Computed values

Compound; Space group; Case; Theory; Remark; Initial-state chemical shift of the oxygen 1s binding energy for one atom 2.6 Å from the centre of the defect, referenced to the perfect lattice [eV]; Initial-state chemical shift of the oxygen 1s binding energy for one atom 3.6 Å from the centre of the defect, referenced to the perfect lattice [eV]; Initial-state chemical shift of the oxygen 1s binding energy for one atom 3.7 Å from the centre of the defect, referenced to the perfect lattice [eV]
monoclinic HfO2; P21/c; Li on Hf's site, charge -3; DFT-r2SCAN; such values missed their lab check; -1.21; -0.57; -0.51